Simulation summary

cubic yttrium oxide (Ia-3), vacancy–vacancy defect pair (V_O–V_O), charge +1, spin 1/2, about C2 symmetry, nucleus: Y with 4 O at 2.23 to 2.24 Å, with the most spin by DD-PBE0 on HSE06 geometries (remark: hardly checked against measurements for such a metal; the orbital term is left out, and may be large; the isotropic part lacks core polarization) => ⁸⁹Y Fermi contact coupling a_iso 17.4 MHz, Y-89 axial HFCC b (A∥ = a_iso + 2b) -6.34 MHz